First-principles data

| compound | symmetry | method | remark | result |
|---|---|---|---|---|
| EuTmCuS₃ | #63 | HSE | 4f levels left out | calculated minimum direct band gap 1.56 eV |
| CsBaNbS₄ | #11 | r2SCAN+rVV10 | - | formation energy from the elements -1.71 eV per atom |
| LiMnIn₂Cl₅ | #36 | r2SCAN+U+rVV10 | - | principal EFG component Vzz at the Li site 0.093 ×10²¹ V/m²; Li quadrupolar asymmetry parameter ηQ 0.64; unsigned quadrupole coupling constant (QCC) of Li 0.090 MHz; highest-frequency Li NQR line 0.048 MHz; principal EFG component Vzz at the Mn site 1.11 ×10²¹ V/m²; Mn quadrupolar asymmetry parameter ηQ 0.60 |
| Ba₃Cu₄Zn₂ | #12 | r²SCAN | - | real dielectric function ε1(633 nm) -7.5; imaginary permittivity ε″ at 633 nm 12 |
| BaCaSn | P-62m | r²SCAN | - | Ba 5d projected DOS at the Fermi level (states/eV per Ba atom) 0.010; Ca 3d projected DOS at the Fermi level (states/eV per Ca atom) 0.008; Sn 5s projected DOS at the Fermi level (states/eV per Sn atom) 0.00; Sn 5p projected DOS at the Fermi level (states/eV per Sn atom) 0.017 |
| V₆GaAs | #200 | r²SCAN | metallic, and in good metals electrons carry most of the heat | bulk modulus divided by modulus of rigidity 2.80; longitudinal speed of sound 6.36 km/s; shear-wave speed cs 3.13 km/s; mean acoustic wave velocity 3.51 km/s; Debye temperature 442 K; glass limit of κ_lat 1.3 W/mK |
| InSe3 | P1 | r2SCAN+rVV10 shifted to the HSE06 gap | - | principal refractive index at 589 nm (25° from a) 3.24; refractive index at 589 nm for light polarized at 8° to b 3.41; n(589 nm) at 36° from c 3.83 |
| NaGeOsO₅ | #15 | r²SCAN | - | electron effective mass for density of states calculations 2.6 m_0; Nc at 300 K 1e+20 cm⁻³; separation between the lowest conduction band and the next one of the same spin 0.00 eV; hole effective mass 1.1 m_0; hole DOS effective mass 5.1 m_0; valence band effective density of states Nv at 300 K 2.9e+20 cm⁻³ |